Zr4S2SeTe5 (Pm, No. 6) / r²SCAN+rVV10 (remark: doubtful: it includes the strain energy of another functional's geometry) / formation enthalpy -1.17 eV atom⁻¹